crystal & space group & functional & result \\
\hline
MnF3·3H2O & P21/c & r2SCAN+U+rVV10 & average volume of manganese atoms by Bader partitioning 7.7 Å³; average volume of oxygen atoms by Bader partitioning 18.3 Å³; average volume of hydrogen atoms by Bader partitioning 1.6 Å³; average volume of fluorine atoms by Bader partitioning 15.6 Å³ \\
Mn1 Nb1 O4 & I$\bar{4}$m2, No. 119 & r2SCAN+U & average volume of manganese atoms by Bader partitioning 8.3 Å³; average volume of niobium atoms by Bader partitioning 9.0 Å³; average volume of oxygen atoms by Bader partitioning 14.2 Å³ \\
I3 Ir1 & R$\bar{3}$, No. 148 & r2SCAN+rVV10 & average volume of iridium atoms by Bader partitioning 18.4 Å³; average volume of iodine atoms by Bader partitioning 37.5 Å³ \\
Al2 O8 Si2 Sr1 & P$\bar{3}$c1, No. 165 & DFT (r2SCAN) & average volume of strontium atoms by Bader partitioning 17.8 Å³; average volume of aluminum atoms by Bader partitioning 3.5 Å³; average volume of silicon atoms by Bader partitioning 2.8 Å³; average volume of oxygen atoms by Bader partitioning 17.7 Å³ \\
ScCu2In & P63/mmc & DFT (r2SCAN) & average volume of scandium atoms by Bader partitioning 11.8 Å³; average volume of copper atoms by Bader partitioning 16.3 Å³; average volume of indium atoms by Bader partitioning 22.1 Å³ \\
RaSr2(PO4)2 & R-3m & DFT (r2SCAN) & average volume of radium atoms by Bader partitioning 24.5 Å³; average volume of strontium atoms by Bader partitioning 16.6 Å³; average volume of phosphorus atoms by Bader partitioning 2.8 Å³; average volume of oxygen atoms by Bader partitioning 14.4 Å³ \\
Nb2Fe3Ge & P63/mmc & DFT (r2SCAN) & average volume of niobium atoms by Bader partitioning 14.9 Å³; average volume of iron atoms by Bader partitioning 12.5 Å³; average volume of germanium atoms by Bader partitioning 15.8 Å³ \\
C$_{12}$H$_{11}$NO$_3$ & P$\bar{1}$, No. 2 & r2SCAN+rVV10 & average volume of carbon atoms by Bader partitioning 9.3 Å³; average volume of hydrogen atoms by Bader partitioning 5.9 Å³; average volume of oxygen atoms by Bader partitioning 16.6 Å³; average volume of nitrogen atoms by Bader partitioning 13.2 Å³ \\
O11 Sr1 V6 & P2$_1$/m, No. 11 & r2SCAN+U & average volume of strontium atoms by Bader partitioning 16.2 Å³; average volume of vanadium atoms by Bader partitioning 7.6 Å³; average volume of oxygen atoms by Bader partitioning 11.8 Å³ \\
AlTe & R3m & r2SCAN+rVV10 & average volume of aluminum atoms by Bader partitioning 11.7 Å³; average volume of tellurium atoms by Bader partitioning 47.6 Å³ \\
Ir1 Sc3 Te2 Zr3 & P$\bar{6}$2m, No. 189 & DFT (r2SCAN) & average volume of scandium atoms by Bader partitioning 11.9 Å³; average volume of zirconium atoms by Bader partitioning 20.4 Å³; average volume of iridium atoms by Bader partitioning 31.6 Å³; average volume of tellurium atoms by Bader partitioning 32.5 Å³ \\
Cl6 Rb1 Tc1 & R$\bar{3}$m, No. 166 & r2SCAN+rVV10 & average volume of rubidium atoms by Bader partitioning 26.2 Å³; average volume of technetium atoms by Bader partitioning 11.7 Å³; average volume of chlorine atoms by Bader partitioning 28.5 Å³ \\
Fe3 O4 & Imma, No. 74 & r2SCAN+U & average volume of iron atoms by Bader partitioning 8.6 Å³; average volume of oxygen atoms by Bader partitioning 12.3 Å³ \\
B1 Fe1 N1 O1 & Pmc2$_1$, No. 26 & DFT (r2SCAN) & average volume of iron atoms by Bader partitioning 9.8 Å³; average volume of boron atoms by Bader partitioning 1.4 Å³; average volume of oxygen atoms by Bader partitioning 9.8 Å³; average volume of nitrogen atoms by Bader partitioning 11.2 Å³ \\
C3H7NO5 & P21/c & r2SCAN+rVV10 & average volume of carbon atoms by Bader partitioning 5.2 Å³; average volume of hydrogen atoms by Bader partitioning 2.7 Å³; average volume of oxygen atoms by Bader partitioning 15.9 Å³; average volume of nitrogen atoms by Bader partitioning 15.9 Å³ \\
Fr2BePo2 & Ibam & r2SCAN+rVV10 & average volume of francium atoms by Bader partitioning 47.8 Å³; average volume of beryllium atoms by Bader partitioning 4.3 Å³; average volume of polonium atoms by Bader partitioning 58.4 Å³ \\